Simulation summary

When an In atom (bonded to 5 O; 3.72 Å from the defect) at an O vacancy holding one H (charge +1; as H on metal; the missing O was bonded to 1 In, 1 Ga and 1 Zn; nearest metals Zn at 1.8 Å, Ga at 2.0 Å, In at 2.7 Å, Zn at 3.3 Å and Zn at 3.4 Å) in a-InGaZnO (In:Ga:Zn = 5:1:6) is calculated with LAK on r2SCAN geometries (remark: such values missed their lab check, which had only other elements; a learned potential made the glass), the C_Q(¹¹⁵In) is -254 MHz.
We ran r2SCAN ΔSCF on r2SCAN+rVV10 geometries on an N atom (in C2H6N; bonded to 2 C, and to 2 Rh of the surface) of reacted Ta(NMe2)5 (split into C8H24N4Ta (on Rh) and C2H6N (on Rh)) on clean Rh(111) (coverage 1.01 × 10¹⁴ cm⁻²) (remark: not checked against measurements; other products may be lower) and found that its N 1s core-level shift (CLS) referenced to the average of the distinct N sites bonded to 2 C and Ta in a free Ta(NMe2)5 molecule, with the adsorbate-free substrate's work function added is 0.72 eV, its initial-state part of the N 1s shift (relative to N bonded to 2 C and Ta in gaseous Ta(NMe2)5, the mean over its unlike such atoms, after adding the adsorbate-free surface's work function) is 3.37 eV and its final-state (screening) part of the N 1s shift (relative to N bonded to 2 C and Ta in gaseous Ta(NMe2)5, the mean over its unlike such atoms, after adding the adsorbate-free surface's work function) is -2.65 eV.
When a C atom (bonded to 3 H and C) of intact adsorbed Pt(MeCp)Me3 on bare Ir(111) (coverage 0.98 per nm²) is calculated with r2SCAN on r2SCAN+rVV10 geometries, the Bader atomic charge q(C) in the electronic ground state is 0.06 e, the q$_{Bader}$(C) with the core hole (hole charge included) is -1.13 e and the ΔN$_{Bader}$ of the adsorbate (core-hole state minus ground state, overestimates charge transfer) is 0.61.
We ran optB88-vdW//rev-vdW-DF2 on HCN_ads → CH_ads + N_ads on aluminum-terminated theta-phase CuAl$_{2}$(001) (remark: the same calculation in rev-vdW-DF2 missed its lab check; the surface itself rearranges) and found that its activation energy (E$_{a}$) relative to the adsorbed reactant state is 0.95 eV.
When the H-elimination step cyclo[C(CHCH)CHCHCHCHCH]* → cyclo[C(CHCH)CCHCHCHCH]* + H* on an Ru(10-15) slab is calculated with rev-vdW-DF2, the C–H distance in the transition state, breaking bond is 1.54 Å, the imaginary frequency of the transition state (magnitude, rigid slab) is 832 1/cm, the net QTAIM charge on the adsorbate in the transition state is -0.99 e and the zero-point energy contribution to the forward activation barrier is -0.17 eV.
We ran PBEsol ΔSCF on r2SCAN geometries on a W atom (bonded to 10 W at 2.64 to 3.26 Å and 2 Hf at 3.27 to 3.60 Å; in the electrode's outer plane) in a stack of monoclinic HfO2(010) between W(110) electrodes (remark: atoms' shifts narrowly missed their lab check; one small model of the interface) and found that its BE(W 4f7/2) from the Fermi level after calibration against a single measured line is 31.08 eV, its ΔBE (W 4f, vs. electrode-interior mean) is -0.01 eV, its ΔE$_{B}$(W 4f, initial state) relative to the electrode interior mean is 0.14 eV and its final-state contribution to the W 4f core-level shift relative to the mean line inside the electrode is -0.15 eV.
When one triplet O2 molecule in amorphous Si$_{40}$C$_{44}$H$_{60}$ (SiC:H, [H] = 42 at.%) (most stable site in a single supercell, center 2.07 Å from the nearest unperturbed host atom, shortest guest–host distance d(O–H) = 1.97 Å, static) is calculated with r2SCAN+rVV10 (remark: the glass is a bond-switching model; the search can miss sites where the gas takes an electron or reacts), the maximum guest harmonic frequency in the frozen-host approximation is 1550 1/cm, the 2nd highest harmonic vibrational wavenumber of the guest in the rigid glass is 230 1/cm, the 3rd highest harmonic frequency of the guest (host atoms fixed) is 160 1/cm, the 4th highest guest harmonic frequency in the frozen-host approximation is 140 1/cm, the 5th highest guest harmonic frequency in the frozen-host approximation is 80 1/cm and the 6th highest guest harmonic frequency in the frozen-host approximation is 80 1/cm.
When w-GaN:La with La at 8.33% of cation sites ((0001) film, -3% biaxial strain, one Ga$_{44}$La$_{4}$N$_{48}$ SQS) is calculated with r2SCAN meta-GGA (remark: not checked against measurements), the cell length a is 3.159 Å and the c-axis lattice parameter is 5.360 Å.
We ran r2SCAN+rVV10 on bis(ethylcyclopentadienyl)ruthenium adsorbed on a full inhibitor layer of trimethoxy(propyl)silane (bound by Si(nPr)(OMe)3 → SiC5H13O2* + CH3O*; 1.7 per nm²) on TiN (100), bare (simulation cell cross-section 1.78 nm²) (remark: not checked against measurements; its electronic state is in doubt) and found that its E$_{ads}$ of the molecule (negative = bound) is -0.68 eV.
When amorphous Al$_{2}$O$_{3}$ with one added Ni atom (q = +3, E$_{F}$ = E$_{g}$/2 above the VBM, average of the lowest-energy sites of all cells) is calculated with r2SCAN meta-GGA (remark: not checked against measurements; a learned potential made the glass; charge or spin leaves the guest in some cells; an electronic state is unsure; the glass settled further in some cells), the formation energy in the Ni-rich limit (bulk Ni reference) is 4.36 eV and the dissolution energy with respect to a free Ni atom is -0.23 eV.
When the reaction O-H* + HfCl4 → O-HfCl3* + HCl on amorphous Ta$_{2}$O$_{5}$ with 4.7×10¹⁴ OH/cm² (simulation cell cross-section 1.27 nm²) is calculated with HSE06-D3(BJ)//r2SCAN+rVV10 (remark: r2SCAN+rVV10 missed its lab check on barriers; a lower path may exist; one patch of a glass that a learned potential made; the slab has a lower form), the ΔE‡ (from the adsorbed state) is 0.78 eV and the apparent activation energy relative to the separated reactants is -1.56 eV.
When interstitial B in GaAl7N8 in Cm (an ordered alloy) is calculated with r2SCAN meta-GGA (remark: the spin is unsure; a lower state may be missing), the B site-projected magnetic moment inside the PAW augmentation sphere, defect charge 0 is 0.18 μB.
When the aqueous cleavage of the Si-N bond of Si(NH2)3-NHSi(OH)3 (a cluster model of silicon nitride) by HF (3 further explicit waters, etchant at 1 mol/L, associative path) is calculated with PBE0-D3(BJ)/SMD//B3LYP-D4 (remark: this method missed its lab check), the ΔG(separated reactants → adduct IM3) at 25 °C is -18.5 kJ mol⁻¹, the ΔG‡ of TS4 (Si–N bond scission) measured from the separated reactants at 25 °C is -12.9 kJ mol⁻¹ and the Gibbs energy ΔG of the post-reactive complex relative to the reactants at infinite separation (25 °C) is -91.4 kJ mol⁻¹.
We ran rev-vdW-DF2 on monolayer HfSe2 on a polar monolayer of α-In2Se3-type In2S3 (1×1 on 1×1 cells, the polar layer strained to fit, the polar layer's dipole towards HfSe2, which lies on its fourfold side) (remark: not checked against measurements) and found that its binding energy between the layers is 18.08 meV/Å^2 and its vdW gap d$_{vdW}$ (atomic plane to atomic plane) is 2.990 Å.
When the aqueous cleavage of the Si-O bond of SiH(OSiH3)2-OSiH3 (a cluster model of hydrogen silsesquioxane) by HF (3 further explicit waters, etchant at 1 mol/L, associative path) is calculated with ωB97M-V/C-PCM//B3LYP-D4 (remark: this method missed its lab check), the Gibbs energy of activation at 25 °C taken as the largest increase from the reactants or any preceding minimum is 70.8 kJ mol⁻¹ and the log10 of the Eyring rate constant per bond (s⁻¹) at 25 °C and 1 M etchant is 0.4.
When the gas-phase reaction Hf(CH3O)(MeCp)2(CH3) + cyclo[NHSiH2NHSiH2] → Hf(NHSiH2NHSiH2OCH3)(MeCp)2(CH3) (second reactant: a molecular model of a silazane ring of two Si; surface modeled: silicon nitride) is calculated with ωB97M-V//ωB97X-D3(BJ) (remark: not checked against measurements; a structure keeps a stray imaginary mode), the enthalpy change of the reaction at 298 K is -102.7 kJ mol⁻¹, the reaction Gibbs energy Δ$_{r}$G at 100 °C and 1 bar is -28.9 kJ mol⁻¹, the reaction Gibbs energy Δ$_{r}$G at 200 °C and 1 bar is -8.6 kJ mol⁻¹, the reaction Gibbs energy Δ$_{r}$G at 300 °C and 1 bar is 11.6 kJ mol⁻¹ and the reaction Gibbs energy Δ$_{r}$G at 400 °C and 1 bar is 31.7 kJ mol⁻¹.
When the Σ3 (44-5)/(-2-27)[1-10] asymmetric tilt grain boundary of CsCl-structured IrAl is calculated with PBEsol + Landauer transport (remark: the same calculation in r2SCAN missed its lab check on pure metals' clean boundaries; may not be converged), the specific resistance (resistance × area) is 9.13 fΩ m², the average electron reflection coefficient, incident from the (44-5) grain is 74.7 %, the average electron reflection coefficient, incident from the (-2-27) grain is 75.2 % and the Landauer conductance per unit area is 0.08216 ×10¹⁵ S/m².
We ran r2SCAN+rVV10//rev-vdW-DF2 on atomic O adlayer on Al/Rh-terminated RhAl(110) (cell cross-section 1.01 nm^2) (remark: not checked against measurements) and found that its mean reaction energy per adsorbate for forming the adlayer from O$_{2}$(g), at 1.0 nm⁻² is -3.08 eV, its mean reaction energy per adsorbate for forming the adlayer from O$_{2}$(g), at 4.0 nm⁻² is -3.28 eV, its mean reaction energy per adsorbate for forming the adlayer from O$_{2}$(g), at 5.9 nm⁻² is -3.20 eV and its mean reaction energy per adsorbate for forming the adlayer from O$_{2}$(g), at 7.9 nm⁻² is -3.17 eV.
When interstitial H (charge -1; 4.5 Å into the monoclinic HfO2 from the interface; nearest its centre are H at 0.0 Å, Hf at 2.0 Å and Hf at 2.1 Å) in a stack of amorphous SiO$_{2}$ with a monoclinic HfO$_{2}$(001) overlayer is calculated with PBEsol on HSE06 geometries (remark: atoms' shifts narrowly missed their lab check; one small model of the interface), the defect-induced initial-state O 1s binding-energy shift for one atom 2.5 Å from the defect center (lower-valued of 2 site types at that distance) is -0.26 eV, the defect-induced O 1s BE shift without final-state effects (one atom 2.5 Å from the defect center, higher signed value of the 2 site types there) is -0.15 eV, the O 1s ΔBE due to the defect (initial state, single atom, r = 2.6 Å from the defect centre) is -0.18 eV, the O 1s ΔBE due to the defect (initial state, single atom, r = 3.1 Å from the defect centre) is -0.16 eV, the defect-induced initial-state Hf 4f binding-energy shift averaged over 2 atoms 3.1 Å from the defect center is -0.17 eV and the Hf 4f ΔBE due to the defect (initial state, single atom, r = 3.2 Å from the defect centre) is -0.15 eV.
When the aqueous equilibrium [CdF(H2O)5]⁺ ⇌ [CdF(OH)(H2O)3] + H2O + H⁺ is calculated with PBE0-D3(BJ)/SMD//B3LYP-D4 with no outer waters and a literature proton hydration energy (remark: the same calculation in ωB97M-V/SMD missed its lab check; the method's mean absolute error on like measurements is 4.1 log units; a structure keeps a stray imaginary mode), the negative base-10 logarithm of the acid dissociation constant at 25 °C is 11.6.
When an O atom (bonded to 1 In and 2 Ga; 3.75 Å from the defect) at interstitial H (charge -1; as H on metal; nearest metals Zn at 1.6 Å, Ga at 1.9 Å, Zn at 2.3 Å, Ga at 2.8 Å and Ga at 3.0 Å) in a-InGaZnO (In:Ga:Zn = 2:3:1) is calculated with HSE06 on r2SCAN geometries (remark: such values missed their lab check; a learned potential made the glass; usually not the lowest form at this charge), the ¹⁷O quadrupolar coupling constant C_Q is 6.39 MHz.
We ran ωB97X-D3(BJ) on gaseous TiCl(OH)⁻ (doublet, anion of: chloro(hydroxo)titanium) and found that its Ti Hirshfeld charge is -0.27 e, its Cl Hirshfeld charge is -0.41 e, its net Hirshfeld charge of the hydroxide ligand is -0.32 e, its net Hirshfeld spin population at the Ti site is 1.01, its net Hirshfeld spin population at the Cl site is -0.01 and its integrated spin density on the OH ligand (Hirshfeld partitioning) is -0.01.
We ran r2SCAN+rVV10 on the reaction Hf(hfac)2* + F* + Hhfac(g) → Hf(hfac)3* + HF(g) at the added Hf atom (originally bonded to 6 F) on (100) surface of HfF$_{4}$ with one extra HfF$_{4}$ unit (1.52 nm^2 surface supercell) (remark: not checked against measurements; a state may be metastable; crowded by its periodic images) and found that its reaction energy of the ligand's uptake is 0.29 eV.
When a complex of the Ga vacancy and the N vacancy (VGa–VN) in wurtzite GaN in P6$_{3}$mc, hexagonal (charge +3, spin 3/2, about Cs symmetry, nucleus: Ga with 4 N at 1.93 to 1.94 Å, 1.93 Å from the atom with the most spin) is calculated with HSE06 hybrid DFT (remark: a state with opposed spins is lower; the ground state is unsure; the isotropic part lacks core polarization), the Fermi contact term for ⁶⁹Ga is -38.4 MHz and the axial hyperfine coupling constant b of ⁶⁹Ga (with A∥ = a + 2b) is -0.39 MHz.